Task: estimate the hybrid DFT (HSE06) result for rhombohedral Na5Sn2 (R-3m, rhombohedral) (after r2SCAN structural relaxation).
Answer: areal ballistic conductance for transport normal to the (0001) plane 0.169 ×10¹⁵ S/m², areal ballistic conductance for transport normal to the (10-10) plane 0.230 ×10¹⁵ S/m², areal ballistic conductance for transport normal to the (11-20) plane 0.228 ×10¹⁵ S/m² and areal ballistic conductance for transport normal to the (10-11) plane 0.230 ×10¹⁵ S/m²

Q: What does harmonic transition-state theory on optB88-vdW//rev-vdW-DF2 give for the reaction cyclo[CH(SiCl)CHCHCHCH]* → (Cp)* + SiCl* on Ni/Si-terminated NiSi(010) (axes b < a < c) (remark: the same calculation in rev-vdW-DF2 missed its lab check on barriers)?
A: The log10 k_fwd (s⁻¹) at 200 °C is 6.9, the log10 k_fwd (s⁻¹) at 300 °C is 8.1, the log10 k_fwd (s⁻¹) at 400 °C is 9.0 and the log10 kb (s⁻¹ per site, unit coverages) at 300 °C is 5.8.

Q: What does DFT (PBEsol) give for rhombohedral LiTaO3 (lithium tantalate) (R3c, rhombohedral) (structure type LiNbO3, shear plane (0001), shear direction [-1100], other σij = 0) (remark: past the first instability in r2SCAN)?
A: The true shear stress τ at γ = 17.5% is 12.6 GPa, the true shear stress τ at γ = 18.4% is 12.6 GPa, the true shear stress τ at γ = 19.2% is 12.6 GPa, the true shear stress τ at γ = 21% is 12.9 GPa, the true shear stress τ at γ = 24.5% is 12.6 GPa and the true shear stress τ at γ = 28% is 10.9 GPa.

Task: estimate the CCSD(T)//ωB97X-D3(BJ) result for dissociative electron attachment to gas-phase CuCl2 yielding Cl⁻ and CuCl (remark: not checked against measurements).
Answer: thermochemical onset at 0 K -1.04 eV

Task: estimate the ωB97M-V//ωB97X-D3(BJ) result for the gas-phase electron-impact dissociative ionization Ni(PF3) + e⁻ → Ni⁺ + PF3 + 2e⁻ (remark: not checked against measurements; unsure, as CCSD(T) disagrees).
Answer: thermochemical onset at 0 K 8.64 eV

Task: estimate the PBE0-D3(BJ)//ωB97X-D3(BJ) result for the gas-phase reaction MoO2Cl2 + C6H5OH → MoO2(OC6H5)Cl + HCl (second reactant: a molecular model of a phenolic hydroxyl; surface modeled: an oxidised carbon mask, or a resist) (remark: not checked against measurements).
Answer: enthalpy barrier at 298 K with respect to the free reactants on the singlet potential energy surface 37.2 kJ/mol

Q: What does B2GP-PLYP-D3(BJ)//ωB97X-D3(BJ) give for gaseous FeCp(CO)2⁺ (triplet, cation of: dicarbonyl(cyclopentadienyl)iron) (remark: the singlet is spin-contaminated, so the true gap may differ much)?
A: The singlet energy relative to the triplet (without ZPE) is 0.40 eV.

Task: estimate the rev-vdW-DF2//r2SCAN+rVV10 result for the reaction Zr* + F* + Si(CH3)3(OCH3)(g) → Zr(OCH3)* + SiF(CH3)3(g) at a top Zr atom (originally bonded to 6 F) on β-ZrF4(100) slab (surface unit cell of 1.54 nm²) (remark: not checked against measurements).
Answer: reaction energy ΔE for taking up the ligand -0.58 eV

Q: What does r2SCAN+rVV10 give for a surface Zr atom (bonded to 6 O, and to O of the adsorbate; 1.6 Å below the adsorbate-free surface's top heavy atom) beside reacted MeSO3H (split into CH3O3S (on Zr) and H (on O)) on hydroxylated monoclinic ZrO2(-111), with 4.5 bridging OH per nm² (coverage 0.75 per nm²) (remark: other products may be lower)?
A: The smallest bonded Zr–O distance is 2.03 Å, the longest Zr–O bond length is 2.30 Å and the Zr–O bond length to the adsorbate is 2.36 Å.

Task: estimate the r2SCAN+rVV10 result for a two-dimensional GeS monolayer with the SnS-type lattice (optimized after seeding polar displacements) (remark: not checked against measurements).
Answer: lattice parameter (armchair) 4.596 Å, lattice constant along the zigzag direction 3.535 Å, separation of the two outermost atomic planes 2.60 Å, off-center displacement of the metal ions along the armchair axis 0.688 Å, in-plane 2D polarization 548 pC/m and cation effective charge over the full polar displacement 4.0 e

Q: What does LAK on r2SCAN geometries give for an In atom (neighbours O at 2.11, 2.12, 2.12, 2.17 and 2.21 Å; nearest metal Zn at 3.13 Å; 4.8 Å from the defect) at an O vacancy (charge +1; the missing O was bonded to 1 In, 1 Ga and 2 Zn; nearest metals Ga at 1.9 Å, In at 2.2 Å, Zn at 2.4 Å, Zn at 2.6 Å and Ga at 3.4 Å) in a-InGaZnO4 (cooling rate 270 K/ps) (remark: not checked against measurements; a learned potential made the glass; the isotropic part lacks core polarization; this form is never the stable one in HSE06)?
A: The ¹¹⁵In isotropic hyperfine coupling constant is 36.6 MHz, the smallest-magnitude principal value of the ¹¹⁵In hyperfine tensor is 34.6 MHz, the A_mid(¹¹⁵In) (hyperfine principal value of intermediate magnitude) is 34.8 MHz and the largest-magnitude principal value of the ¹¹⁵In hyperfine tensor is 40.3 MHz.

Task: estimate the B2GP-PLYP-D3(BJ)//ωB97X-D3(BJ) result for the gas-phase dissociative electron attachment e⁻ + TiCpCl → TiCl⁻ + Cp (remark: not checked against measurements).
Answer: thermochemical onset at 0 K 3.58 eV

Q: What does PBE0-D3(BJ) give for the gas-phase reaction Al(CH3CH(CH2)CH3)2(Me-amd) → Al(CH3CH(CH2)CH3)(Me-amd) + CH3CH(CH2)CH3 (Me-amd: N,N'-dimethylacetamidinate) (remark: not checked against measurements)?
A: The reaction enthalpy at 298 K is 323.9 kJ/mol and the entropy change of the reaction at 298 K and 1 bar is 206 J/(mol K).

Task: estimate the transition-state theory on optB88-vdW//r2SCAN+rVV10 result for RuO4 adsorbed on a full inhibitor layer of acetic acid (bound by AcOH + NH2* → C2H3O2* + NH3; 4.3 per nm²) on a-Si3N4 slab terminated by NH2 (4.3 nm⁻²) and NH (4.3 nm⁻²) (1.16 nm² surface unit cell) (remark: not checked against measurements; one patch of a glass that a learned potential made; the slab has a lower form; with estimated vibrations).
Answer: Arrhenius Ea for molecular desorption at 250 °C 0.61 eV, log10 k_des (k_des in s⁻¹) for desorption of the intact molecule at 150 °C 8.1, log10 k_des (k_des in s⁻¹) for desorption of the intact molecule at 250 °C 9.5 and log10 k_des (k_des in s⁻¹) for desorption of the intact molecule at 350 °C 10.5

Q: What does DFT (r2SCAN) give for cubic ScRh3B (Pm-3m, cubic)?
A: The lattice constant a is 4.092 Å.
Measurements on it find a = 4.078 Å (antiperovskite).

Task: estimate the PBEsol ΔSCF on HSE06 geometries result for a Si atom (bonded to 1 H at 1.50 Å, 1 N at 1.75 Å and 2 Si at 2.33 to 2.35 Å; bonded to the added H; 1.3 Å into the Si from the interface) at a regular Si-Si bond with added 2 H (charge 0; 1.3 Å into the Si from the interface) in a stack of nitrided SiO2 on Si(001) (remark: atoms' shifts narrowly missed their lab check; one small model of the interface; the frozen core made Si's shifts 12% too large in test molecules).
Answer: silicon 2p core-electron binding energy relative to its average inside the Si with the defect absent 0.69 eV, initial-state contribution to the Si 2p core-level shift relative to the mean line position inside the defect-free Si 0.26 eV and final-state contribution to the Si 2p core-level shift relative to the mean line inside defect-free Si 0.43 eV

Q: What does hybrid DFT (HSE06) give for B on Si's site next to Mg on Si's site in alpha-quartz SiO2 (P3221) (charge 0, spin 1/2, about C1 symmetry, nucleus: O with 1 O at 1.33 Å and 1 Mg at 2.12 Å, part of the defect and with the most spin)?
A: The isotropic ¹⁷O HFCC is -51.2 MHz, the electron–nuclear dipolar coupling constant T for ¹⁷O (A∥ = A_iso + 2T) is -112 MHz, the quadrupolar coupling constant χ of oxygen-17 is 17.7 MHz, the ηQ is 0.67, the site spin magnetisation (Voronoi-cell integration) is 0.651 electrons and the atomic s spin population ρs (PAW sphere) is 0.011 electrons.

Q: What does PBEsol ΔSCF on HSE06 geometries give for a Si atom (bonded to 1 H at 1.54 Å and 3 Si at 2.35 to 2.37 Å; bonded to the added H; 1.5 Å into the Si0.75Ge0.25 from the interface) at interstitial H (charge -1; 0.5 Å into the Si0.75Ge0.25 from the interface) in a stack of SiO2/Si0.75Ge0.25(001) strained to Si (remark: atoms' shifts narrowly missed their lab check; one small model of the interface; the alloy is an ordered stand-in; the frozen core made Si's shifts 12% too large in test molecules)?
A: The Si 2p BE shift vs. the same atom without the defect is -0.52 eV, the initial-state Si 2p binding energy shift relative to the same atom in the defect-free structure is -0.65 eV and the final-state component of the Si 2p CLS vs. the same atom in the defect-free cell is 0.13 eV.

Q: What does DFT (r2SCAN) give for orthorhombic YNiGe2 (Cmcm, orthorhombic) (relaxed using the r2SCAN functional, a the shortest axis and b the longest)?
A: The areal ballistic conductance for transport normal to the (111) plane is 0.545 ×10¹⁵ S/m².

Q: What does ωB97M-V//ωB97X-D3(BJ) give for the appearance of Br⁺ from gaseous CHBr3 under electron impact (co-products: CHBr2 + 2 e⁻)?
A: The thermochemical onset at 0 K is 14.20 eV.

Task: estimate the DFT (PBEsol) result for GaN (wurtzite), Sc content 25% of cation sites ((0001) film, -2% epitaxial strain, one Ga36Sc12N48 SQS supercell) (remark: not checked against measurements).
Answer: a 3.203 Å and c-axis lattice parameter 5.289 Å

Task: estimate the HSE06-D3//r2SCAN+rVV10 result for O3 on the fully Si–H terminated 4H-SiC(0001) surface (coverage 1.02 per nm², reacted: split into OH (with H from the surface, on Si) and O2H (with H from the surface, on Si), 1 O-O bond opened) (remark: not checked against measurements; other products may be lower).
Answer: energy of reactive adsorption from the gas phase, negative for exothermic adsorption -7.74 eV

Q: What does r2SCAN ΔSCF give for a Ga atom (neighbours O at 1.82, 1.83, 1.84 and 1.89 Å; nearest metal Zn at 3.01 Å) in In-Ga-Zn oxide (amorphous, 2:1:1 metal atomic ratio) (defect-free, melt-quenched sample 3) (remark: not checked against measurements; a learned potential made the glass)?
A: The ΔEB(Ga 2p) with respect to the pristine-film Ga average is -0.20 eV.

Task: estimate the transition-state theory on r2SCAN-D4//PBE0-D3(BJ) result for the gas-phase reaction SnMe3(tBu) → SnHMe3 + Me2C=CH2 (remark: not checked against measurements).
Answer: common logarithm of the unimolecular rate coefficient in the high-pressure limit (s⁻¹), 200 °C -20.5, common logarithm of the unimolecular rate coefficient in the high-pressure limit (s⁻¹), 300 °C -14.5 and common logarithm of the unimolecular rate coefficient in the high-pressure limit (s⁻¹), 400 °C -10.3